Computed values

formula & case & method & remark & result \\
\hline
single platinum atom substituted into the ruthenium lattice 0.7 Å beneath the (101̄0) face & - & RPBE on rescaled rev-vdW-DF2 geometries & the same calculation in rev-vdW-DF2 missed its lab check on pure metals & E_sub (Pt replacing Ru, solid Pt and Ru as references) -0.42 eV; energy of segregation from the corresponding site 4.6 Å deep to this site (negative if favorable) -0.36 eV \\
free-standing 2H-MoTe₂ monolayer with an adsorbed Na atom & - & HSE06 & the spin is unsure; may be a broken-symmetry spin state; such sites, shapes and spins missed their lab check & total spin moment, charge state -1 0.0 μB \\
outward diffusion of N at the Ir(111) surface & the most weakly bound atom of an adsorbed layer of 5.2 N atoms/nm² (3 per cell), with the others left on the surface, from its most stable site 2.15 to 4.3 Å deep to that up to 2.15 Å deep & BEEF-vdW + harmonic transition-state theory on rescaled rev-vdW-DF2 geometries and vibrations & not checked against measurements & base-10 logarithm of the rate constant in s⁻¹ at 200 °C -7.4; base-10 logarithm of the rate constant in s⁻¹ at 300 °C -3.8; base-10 logarithm of the rate constant in s⁻¹ at 400 °C -1.3 \\
intermediate in the aqueous oxidation of the Si-Si bond of SiH(OH)-Si on an edge of a ten-atom cage cut from silicon and capped with H, as on a (100) face (a cluster model of silicon) by peracetic acid & 3 further explicit waters, etchant at 1 mol/L, multistep oxidation; at this point: adduct & B3LYP-D4/C-PCM & - & Si–Si(leaving group) distance 2.353 Å \\